Calculated properties

Within DFT (r2SCAN), monoclinic BaAs2P [C2/m] is found to have a lowest optical-branch frequency at the BZ center (negative for an imaginary mode) of 55.14 cm-1.
Heusler MnCo2Si (+4.5% (110) biaxial strain) was studied in BLYP, where its lowest optical-branch frequency at the BZ center (negative for an imaginary mode) equals 165.2 cm-1.
Within SevenNet-l3i5 (machine-learned potential), rhombohedral ScNaSSe [R3m] is found to have a lowest optical-branch frequency at the BZ center (negative for an imaginary mode) of 78.42 cm-1.
Within DFT (r2SCAN), triclinic lanthanum gold sulfide La3AuS6 [P-1] (-3.6% biaxial strain parallel to (001), zero out-of-plane strain) is found to have a lowest optical-branch frequency at the BZ center (negative for an imaginary mode) of 31.21 cm-1.
orthorhombic intermetallic HfIrPtAu [Pmmm] was studied in hybrid DFT (HSE06), where its lowest optical-branch frequency at the BZ center (negative for an imaginary mode) equals 103.4 cm-1.
Cd2HgBe2S5 [R3m] was studied in DFT (r2SCAN), where its lowest optical-branch frequency at the BZ center (negative for an imaginary mode) equals 22.41 cm-1.
Within DFT (PBEsol), orthorhombic lead cadmium sulfide PbCd2S3 [Imm2] (uniaxial [001] strain of +1.5%) is found to have a lowest optical-branch frequency at the BZ center (negative for an imaginary mode) of 25.71 cm-1, a mean clamped-ion dielectric constant of 6.578 and a n_avg (long-wavelength limit, mean over directions) of 2.565.
orthorhombic calcium cadmium zinc sulfide CaCdZn2S4 [Amm2] (under uniaxial strain of +1.5% in the [100] direction, other dimensions fixed) was studied in DFT (PBEsol), where its lowest optical-branch frequency at the BZ center (negative for an imaginary mode) equals 48.19 cm-1, its mean clamped-ion dielectric constant equals 5.677 and its n_avg (long-wavelength limit, mean over directions) equals 2.383.
Within SevenNet-0 (machine-learned potential), tetragonal AgIn2AsS2 [I-4m2] (external pressure of 2 GPa) is found to have a lowest optical-branch frequency at the BZ center (negative for an imaginary mode) of 33.49 cm-1.
rhombohedral AuNO3 [R-3c] was studied in SevenNet-l3i5 (machine-learned potential), where its lowest optical-branch frequency at the BZ center (negative for an imaginary mode) equals -73.56 cm-1.
orthorhombic scandium tin oxide Sc2SnO5 [Cmc2_1] was studied in MACE-MPA-0 (machine-learned potential), where its lowest optical-branch frequency at the BZ center (negative for an imaginary mode) equals -148.1 cm-1.
orthorhombic gallium aluminum nitride GaAl4N5 [Imm2] (uniaxial [100] strain of -0.5%) was studied in DFT (r2SCAN), where its lowest optical-branch frequency at the BZ center (negative for an imaginary mode) equals 160.8 cm-1, its directionally averaged lattice thermal conductivity κL at 300 K equals 116.7 W/mK and its mean phonon thermal conductivity κph at 300 K, excluding phonon-isotope scattering equals 120.8 W/mK.
orthorhombic InAl3PAs3 [Pmm2] (uniaxial [010] strain of -1%) was studied in r2SCAN+D3(BJ)-ATM, where its lowest optical-branch frequency at the BZ center (negative for an imaginary mode) equals 60.79 cm-1, its mean clamped-ion dielectric constant equals 8.633 and its n_avg (long-wavelength limit, mean over directions) equals 2.938.
Within DFT (PBEsol), hexagonal lanthanum gold oxide LaAuO2 [P6_3/mmc] is found to have a lowest optical-branch frequency at the BZ center (negative for an imaginary mode) of 19.28 cm-1.
Within HISS, MnAu2 [I4/mmm] (on the lattice of TiAu2) is found to have a lowest optical-branch frequency at the BZ center (negative for an imaginary mode) of 99.67 cm-1.
NaBiHf2O6 [R3] (+2% uniaxial strain along [11-20]) was studied in DFT (PBEsol), where its lowest optical-branch frequency at the BZ center (negative for an imaginary mode) equals 97.73 cm-1, its mean clamped-ion dielectric constant equals 5.086 and its n_avg (long-wavelength limit, mean over directions) equals 2.255.
Within hybrid DFT (HSE06), cubic intermetallic Pd7Au [Fm-3m] is found to have a lowest optical-branch frequency at the BZ center (negative for an imaginary mode) of 86.36 cm-1.
Within DFT (PBEsol), Cd3Mg2SeTe4 [I-4m2] is found to have a lowest optical-branch frequency at the BZ center (negative for an imaginary mode) of 29.89 cm-1.
Within rVV10, TiMoSSe3 [P3m1] (+1.6% biaxial strain in the (0001) plane) is found to have a lowest optical-branch frequency at the BZ center (negative for an imaginary mode) of 22.87 cm-1.
monoclinic cadmium metastannate [P2_1/m] (under uniaxial strain of -2.25% in the [010] direction, other dimensions fixed) was studied in r2SCAN+D3(BJ), where its lowest optical-branch frequency at the BZ center (negative for an imaginary mode) equals 56.19 cm-1, its mean clamped-ion dielectric constant equals 3.941 and its n_avg (long-wavelength limit, mean over directions) equals 1.985.
Within vdW-DF2, MgHg3S2Te2 [R3m] (+2% biaxial strain in the (0001) plane) is found to have a lowest optical-branch frequency at the BZ center (negative for an imaginary mode) of 16.43 cm-1.
tetragonal tungsten molybdenum nitride WMoN [P4/nmm] was studied in DFT (PBEsol), where its lowest optical-branch frequency at the BZ center (negative for an imaginary mode) equals 104.7 cm-1.
tetragonal AuSbO4 [I-4] was studied in PET-MAD-S 1.6 (machine-learned potential), where its lowest optical-branch frequency at the BZ center (negative for an imaginary mode) equals 154.8 cm-1, its directionally averaged lattice thermal conductivity κL at 300 K equals 9.777 W/mK, its lattice thermal conductivity perpendicular to the c axis at 300 K equals 12.14 W/mK, its c-axis lattice thermal conductivity at 300 K equals 5.050 W/mK and its mean phonon thermal conductivity κph at 300 K, excluding phonon-isotope scattering equals 9.800 W/mK.
Within DFT (r2SCAN), monoclinic Tl2LiAgThO4 [Cm] is found to have a lowest optical-branch frequency at the BZ center (negative for an imaginary mode) of 43.38 cm-1.
cubic barium strontium iron carbide BaSrFe2C6 [Fm-3m] (in the unit cell of BaSrFe2O6) was studied in DFT (PBEsol), where its lowest optical-branch frequency at the BZ center (negative for an imaginary mode) equals -237.0 cm-1.
Within hybrid DFT (HSE06), rhombohedral B4PAs2Sb [R3m] (+0.5% (11-20) biaxial strain) is found to have a lowest optical-branch frequency at the BZ center (negative for an imaginary mode) of 95.63 cm-1.
BaRhSbO6 [P312] was studied in DFT (PBEsol), where its lowest optical-branch frequency at the BZ center (negative for an imaginary mode) equals 88.75 cm-1.
Within BEEF-vdW, beta-arsenic tritelluride (-1.6% (0001) biaxial strain) is found to have a lowest optical-branch frequency at the BZ center (negative for an imaginary mode) of 24.06 cm-1.
Within DFT (r2SCAN), trigonal intermetallic Mn2PtNi9 [P-3m1] is found to have a lowest optical-branch frequency at the BZ center (negative for an imaginary mode) of 100.3 cm-1.
orthorhombic intermetallic HfRhPdAg [Pmmm] was studied in HSE12, where its lowest optical-branch frequency at the BZ center (negative for an imaginary mode) equals 99.57 cm-1.
Within optB88-vdW, orthorhombic intermetallic Ta2PtPd [Cmmm] (+1.5% biaxial strain parallel to (001), zero out-of-plane strain) is found to have a lowest optical-branch frequency at the BZ center (negative for an imaginary mode) of 56.52 cm-1.
trigonal intermetallic LiAgCu [P3m1] was studied in SevenNet-l3i5 (machine-learned potential), where its lowest optical-branch frequency at the BZ center (negative for an imaginary mode) equals 76.64 cm-1.